First-principles data

We ran RPBE on CdSe (cadmium selenide) (#186) (WZ, [0001] tension, other σij = 0) and found that its Cauchy stress at 1% tensile strain is 0.53 GPa, its Cauchy stress at 2.5% tensile strain is 1.33 GPa, its Cauchy stress at 5% tensile strain is 2.64 GPa, its Cauchy stress at 7.5% tensile strain is 3.84 GPa, its Cauchy stress at 10% tensile strain is 4.82 GPa and its Cauchy stress at 12.5% tensile strain is 5.32 GPa.
When GaN (gallium nitride) (#216) (under uniaxial tension along [100], all other stress components relaxed) is calculated with RPBE, the Cauchy stress at 30% tensile strain is 54.7 GPa and the Cauchy stress at 32.5% tensile strain is 57.0 GPa.
When NbAl3 (niobium trialuminide) (#139) (D0₂₂, uniaxial tension along [111], other stresses relaxed) is calculated with RPBE (remark: past the first instability in r2SCAN), the Cauchy stress at 15% tensile strain is 19.6 GPa, the Cauchy stress at 17.5% tensile strain is 20.0 GPa, the Cauchy stress at 20% tensile strain is 20.1 GPa, the Cauchy stress at 22.5% tensile strain is 20.1 GPa, the Cauchy stress at 25% tensile strain is 20.1 GPa and the Cauchy stress at 27.5% tensile strain is 19.8 GPa.
When an ordered alloy with Cr substituting for 1 of 8 Ti atoms in TiN (titanium nitride) (#225) (neutral Ti7CrN8 cell of symmetry Fm-3m, in tension along [100], other stresses relaxed) is calculated with DFT-r2SCAN (remark: the magnetic moment jumps along the path), the Cauchy stress at 1% tensile strain is 5.22 GPa, the Cauchy stress at 2.5% tensile strain is 12.0 GPa, the Cauchy stress at 5% tensile strain is 20.7 GPa, the Cauchy stress at 6.2% tensile strain is 23.7 GPa and the Cauchy stress at 7% tensile strain is 25.1 GPa.
When RuSi (Pm-3m) (under a constant hydrostatic pressure of 4 GPa, in tension along [100], other stresses relaxed, stress and strain counted from the hydrostatic state) is calculated with DFT-r2SCAN (remark: past the first instability in r2SCAN), the Cauchy stress at 8.8% tensile strain is 29.7 GPa, the Cauchy stress at 10% tensile strain is 30.9 GPa, the Cauchy stress at 10.9% tensile strain is 31.0 GPa, the Cauchy stress at 12.5% tensile strain is 30.3 GPa and the Cauchy stress at 15% tensile strain is 28.9 GPa.
We ran r²SCAN+rVV10 on Sb2Te3 (R-3m) (tetradymite structure, in tension along [2-1-10], other stresses relaxed) (remark: past the first instability in r2SCAN+rVV10) and found that its Cauchy stress at 7.5% tensile strain is 3.53 GPa, its Cauchy stress at 10% tensile strain is 4.42 GPa, its Cauchy stress at 12.5% tensile strain is 4.85 GPa, its Cauchy stress at 13.8% tensile strain is 4.93 GPa, its Cauchy stress at 15% tensile strain is 5.08 GPa and its Cauchy stress at 17.5% tensile strain is 5.77 GPa.
We ran DFT-r2SCAN on CaO (quicklime) (#225) (under uniaxial tension along [100], all other stress components relaxed) and found that its Cauchy stress at 1% tensile strain is 1.94 GPa, its Cauchy stress at 2.5% tensile strain is 4.43 GPa, its Cauchy stress at 5% tensile strain is 7.61 GPa and its Cauchy stress at 7.5% tensile strain is 9.85 GPa.
We ran DFT-PBEsol on Co (cobalt) (#194) (under uniaxial tension along [2-1-13], all other stress components relaxed) (remark: past the first instability in PBEsol) and found that its Cauchy stress at 8.8% tensile strain is 19.1 GPa, its Cauchy stress at 10% tensile strain is 20.1 GPa, its Cauchy stress at 10.6% tensile strain is 20.1 GPa, its Cauchy stress at 11.2% tensile strain is 20.1 GPa, its Cauchy stress at 11.9% tensile strain is 19.7 GPa and its Cauchy stress at 12.5% tensile strain is 18.5 GPa.
We ran DFT-PBEsol on WC (tungsten carbide) (#187) (WC-type, uniaxial strain perpendicular to (0001), lateral lattice parameters fixed) and found that its Cauchy stress at 1.2% tensile strain is 11.4 GPa, its Cauchy stress at 3% tensile strain is 27.0 GPa, its Cauchy stress at 6% tensile strain is 49.0 GPa, its Cauchy stress at 9% tensile strain is 66.6 GPa and its Cauchy stress at 12% tensile strain is 80.8 GPa.
When NbP (niobium phosphide) (#109) (NbAs prototype, [001] tensile loading, all other stresses zero) is calculated with DFT-PBEsol, the Cauchy stress at 1% tensile strain is 2.11 GPa, the Cauchy stress at 2.5% tensile strain is 5.07 GPa, the Cauchy stress at 5% tensile strain is 9.63 GPa, the Cauchy stress at 7.5% tensile strain is 13.7 GPa, the Cauchy stress at 10% tensile strain is 17.3 GPa and the Cauchy stress at 12.5% tensile strain is 20.6 GPa.
We ran RPBE on TaAl3 (tantalum trialuminide) (#139) (D0₂₂ type, tensile loading along [100] superimposed on 4 GPa hydrostatic pressure held fixed, remaining stresses relaxed, stress and strain referred to the pressurized reference state) (remark: past the first instability in r2SCAN) and found that its Cauchy stress at 13.8% tensile strain is 20.9 GPa, its Cauchy stress at 14.4% tensile strain is 20.7 GPa and its Cauchy stress at 15% tensile strain is 19.6 GPa.
We ran DFT-r2SCAN on ZrB2 (zirconium diboride) (#191) (AlB2 prototype, [2-1-10] tensile loading, all other stresses zero) (remark: past the first instability in r2SCAN) and found that its Cauchy stress at 27.5% tensile strain is 59.6 GPa, its Cauchy stress at 30% tensile strain is 59.0 GPa and its Cauchy stress at 32.5% tensile strain is 57.6 GPa.
When FeAl (iron monoaluminide) (#221) (under uniaxial tension along [110], all other stress components relaxed) is calculated with DFT-PBEsol (remark: past the first instability in r2SCAN), the Cauchy stress at 22.5% tensile strain is 37.4 GPa, the Cauchy stress at 25% tensile strain is 38.1 GPa, the Cauchy stress at 27.5% tensile strain is 38.4 GPa, the Cauchy stress at 30% tensile strain is 38.2 GPa, the Cauchy stress at 32.5% tensile strain is 37.6 GPa and the Cauchy stress at 35% tensile strain is 36.8 GPa.
When an ordered alloy with Zr on 1 of 16 Ru sites in Ru (P63/mmc) (neutral Ru15Zr cell of symmetry P-6m2, in tension along [0001], other stresses relaxed) is calculated with DFT-r2SCAN (remark: run without spin, though a magnetic state lies lower at the highest stress), the Cauchy stress at 11.2% tensile strain is 33.0 GPa, the Cauchy stress at 12.5% tensile strain is 32.8 GPa and the Cauchy stress at 15% tensile strain is 32.2 GPa.
We ran RPBE on GaSb (gallium antimonide) (#216) (under uniaxial tension along [210], all other stress components relaxed) and found that its Cauchy stress at 15% tensile strain is 6.86 GPa, its Cauchy stress at 17.5% tensile strain is 7.40 GPa, its Cauchy stress at 20% tensile strain is 7.82 GPa, its Cauchy stress at 22.5% tensile strain is 8.09 GPa, its Cauchy stress at 25% tensile strain is 8.09 GPa and its Cauchy stress at 27.5% tensile strain is 7.96 GPa.
When ZnTe (zinc telluride) (#216) (under uniaxial tension along [110], all other stress components relaxed) is calculated with RPBE, the Cauchy stress at 15% tensile strain is 5.32 GPa, the Cauchy stress at 17.5% tensile strain is 5.66 GPa, the Cauchy stress at 20% tensile strain is 5.88 GPa, the Cauchy stress at 22.5% tensile strain is 5.99 GPa, the Cauchy stress at 25% tensile strain is 6.02 GPa and the Cauchy stress at 27.5% tensile strain is 5.96 GPa.
We ran RPBE on an ordered alloy with Mg substituting for 1 of 16 Ge atoms in Ge (germanium) (#227) (electrically neutral F-43m cell of Ge15Mg, tensile test along [111], fully relaxed apart from the imposed strain) and found that its Cauchy stress at 1% tensile strain is 0.74 GPa, its Cauchy stress at 2.5% tensile strain is 1.76 GPa, its Cauchy stress at 5% tensile strain is 3.38 GPa, its Cauchy stress at 7.5% tensile strain is 5.05 GPa, its Cauchy stress at 10% tensile strain is 6.52 GPa and its Cauchy stress at 12.5% tensile strain is 7.75 GPa.
When TiAl (titanium aluminide) (#123) (L1₀ structure, [110] tensile loading, all other stress components relaxed) is calculated with DFT-PBEsol, the Cauchy stress at 1% tensile strain is 1.49 GPa, the Cauchy stress at 2.5% tensile strain is 3.52 GPa and the Cauchy stress at 5% tensile strain is 6.16 GPa.
We ran DFT-PBEsol on GeTe (R3m) (polar rhombohedral structure, in uniaxial strain normal to (10-10), lateral lattice held) (remark: past the peak, where the crystal may have given way) and found that its Cauchy stress at 1.88% tensile strain is 0.76 GPa.
When PtAl2 (platinum dialuminide) (#225) (fluorite lattice, [100] tensile loading under constant 8 GPa hydrostatic confinement, all other strains free to relax, stress and strain as increments from the hydrostatic preload) is calculated with DFT-r2SCAN (remark: past the first instability in r2SCAN), the Cauchy stress at 25% tensile strain is 23.1 GPa, the Cauchy stress at 27.5% tensile strain is 25.8 GPa, the Cauchy stress at 30% tensile strain is 28.7 GPa, the Cauchy stress at 32.5% tensile strain is 31.9 GPa, the Cauchy stress at 35% tensile strain is 34.8 GPa and the Cauchy stress at 37.5% tensile strain is 37.3 GPa.
When LiF (lithium fluoride) (#225) (under uniaxial tension along [111], all other stress components relaxed) is calculated with RPBE, the Cauchy stress at 15% tensile strain is 17.0 GPa.
We ran RPBE on BAs (boron arsenide) (#216) (one-dimensional strain normal to (100), laterally clamped) and found that its Cauchy stress at 36% tensile strain is 44.1 GPa and its Cauchy stress at 39% tensile strain is 42.6 GPa.
When an ordered alloy with S substituting for 1 of 16 Cu atoms in Cu (copper) (#225) (charge-neutral Cu15S supercell (Im-3m) under uniaxial tensile stress along [110]) is calculated with DFT-r2SCAN, the Cauchy stress at 10% tensile strain is 4.07 GPa.
We ran DFT-PBEsol on NiSi (nickel monosilicide) (#62) (MnP structure with b < a < c, strained uniaxially along the (001) normal, no lateral cell relaxation) (remark: not well converged with the k-mesh, so an early peak may not be real) and found that its Cauchy stress at 1.2% tensile strain is 2.93 GPa, its Cauchy stress at 3% tensile strain is 6.97 GPa, its Cauchy stress at 6% tensile strain is 12.6 GPa and its Cauchy stress at 9% tensile strain is 16.8 GPa.
When Ni3Al (trinickel aluminide) (#221) (L1_2 structure, uniaxial tension along [100], all other stress components relaxed) is calculated with RPBE (remark: past the first instability in PBEsol), the Cauchy stress at 12.5% tensile strain is 17.4 GPa, the Cauchy stress at 15% tensile strain is 20.4 GPa, the Cauchy stress at 17.5% tensile strain is 23.2 GPa, the Cauchy stress at 20% tensile strain is 25.7 GPa, the Cauchy stress at 22.5% tensile strain is 27.8 GPa and the Cauchy stress at 25% tensile strain is 29.7 GPa.
When VC (vanadium carbide) (#225) (under uniaxial tension along [100], all other stress components relaxed) is calculated with DFT-r2SCAN, the Cauchy stress at 1% tensile strain is 5.74 GPa and the Cauchy stress at 2.5% tensile strain is 13.2 GPa.
We ran DFT-r2SCAN on Al3Sc (scandium trialuminide) (#221) (L1_2 structure, at 2 GPa hydrostatic tension, uniaxial tension along [100], other stresses relaxed, stress and strain measured from the hydrostatically stretched state) (remark: past the first instability in r2SCAN) and found that its Cauchy stress at 27.5% tensile strain is 17.4 GPa, its Cauchy stress at 30% tensile strain is 17.4 GPa, its Cauchy stress at 32.5% tensile strain is 17.1 GPa and its Cauchy stress at 35% tensile strain is 16.7 GPa.
We ran RPBE on BaF2 (Fm-3m) (fluorite-type structure, in tension along [111], other stresses relaxed) and found that its Cauchy stress at 12.5% tensile strain is 3.25 GPa, its Cauchy stress at 15% tensile strain is 3.18 GPa and its Cauchy stress at 17.5% tensile strain is 3.00 GPa.
When SiC (P63mc) (wurtzite structure, in tension along [10-10], other stresses relaxed) is calculated with RPBE, the Cauchy stress at 15% tensile strain is 48.0 GPa, the Cauchy stress at 17.5% tensile strain is 49.3 GPa, the Cauchy stress at 18.8% tensile strain is 49.0 GPa and the Cauchy stress at 20% tensile strain is 47.2 GPa.
When BN (boron nitride) (#194) (layered hexagonal structure, uniaxial tension along [10-10], other stresses relaxed) is calculated with rev-vdW-DF2, the Cauchy stress at 13.8% tensile strain is 81.4 GPa, the Cauchy stress at 15% tensile strain is 85.2 GPa, the Cauchy stress at 17.5% tensile strain is 87.0 GPa, the Cauchy stress at 20% tensile strain is 85.5 GPa and the Cauchy stress at 22.5% tensile strain is 80.2 GPa.
We ran DFT-r2SCAN on ZrN (zirconium nitride) (#225) (relaxed [111] tensile loading at a fixed hydrostatic pressure of −2 GPa, stress and strain measured from equilibrium at that pressure) (remark: past the first instability in r2SCAN) and found that its Cauchy stress at 50% tensile strain is 86.9 GPa.
We ran DFT-PBEsol on AlAs (aluminum arsenide) (#216) (one-dimensional strain normal to (100), laterally clamped) and found that its Cauchy stress at 36% tensile strain is 22.1 GPa, its Cauchy stress at 39% tensile strain is 22.0 GPa, its Cauchy stress at 42% tensile strain is 21.7 GPa and its Cauchy stress at 45% tensile strain is 21.1 GPa.